First-principles data

Task: estimate the r²SCAN result for triclinic Y7HfSi8O28 (space group P1, No. 1) (remark: the magnetic order is undecided).
Answer: maximum local magnetic moment 0.29 μ_B and net magnetization 0.02 T

Q: What does r²SCAN give for Ti2BeB3 (space group Pmm2)?
A: The net magnetic moment μ is 0.00 Bohr magnetons per atom.

Task: estimate the r²SCAN result for tetragonal UOs2Si2 (space group I4/mmm, No. 139).
Answer: incompressibility 189 GPa

Task: estimate the PBEsol result for orthorhombic Sc5Si4 (space group Pnma, No. 62).
Answer: formation enthalpy -0.84 eV per atom

Task: estimate the r²SCAN result for Cr2NbO6 (space group P42/mnm).
Answer: shear elastic modulus 114 GPa and elastic modulus 294 GPa

Task: estimate the r2SCAN+U result for triclinic Y24Cu7MoO48 (space group P1, No. 1) (remark: the magnetic order is undecided).
Answer: maximum local magnetic moment 0.92 μ_B, net magnetization 0.03 T and energy by which FM order is favored over the best competing order 0.0 meV per magnetic atom

Q: What does r²SCAN give for the (110) face of triclinic Sc3Ga5O12 (space group P-1, No. 2)?
A: The ionisation energy is 6.84 eV.

Task: estimate the r2SCAN+rVV10 result for trigonal Mg2In2Se5 (space group P-3m1, No. 164).
Answer: energy cost of exfoliation per unit area (ΔE_exf) 15.9 meV/Å², single-layer E_vac − E_VBM (E_vac − E_F for a metal) 5.514 eV, total magnetic moment per area of an isolated single layer 0 μB per nm², theoretical minimum vertical gap of the isolated monolayer minus its band gap 0.00 eV and theoretical band gap shift of the free-standing single layer relative to the bulk 0.33 eV

Q: What does r²SCAN give for the (20-1) face of monoclinic K2Mg2ZnO4 (space group C2/c, No. 15)?
A: The surface energy γ is 0.78 J/m^2.

Q: What does r2SCAN+rVV10 give for Sc5Sb3S (space group P63/mcm)?
A: The net magnetic moment μ is 0.00 Bohr magnetons per atom.

Task: estimate the r²SCAN result for orthorhombic SrSnO3 (space group Pnma, No. 62).
Answer: r2SCAN-calculated ε_inf 3.98

Q: What does r2SCAN+rVV10 give for CdGaSbS (space group Pmn21)?
A: The volume per atom is 26.6 Å^3/atom.